SevenNet-0+D3(BJ) (machine-learned potential) gives a neutral K vacancy in K2AlF5 (P4/mmm) (32-atom cell, from the pure elements) an E_form of 5.20 eV.